Simulation summary

crystal	space group	theory	result
Ni7Ca2	No. 166	r²SCAN	formation energy -0.10 eV/atom
ordered Mg0.25Zn0.75S	No. 166	r²SCAN	density 4.37 g/cm³; energy above competing phases 242 meV/atom; cohesive energy 3.16 eV/atom
YScO4	No. 2	r²SCAN	computed band gap 4.13 eV
ordered Ga0.5Al0.5AsO4	No. 11	HSE	computed least direct gap 5.17 eV; density 4.70 g/cm³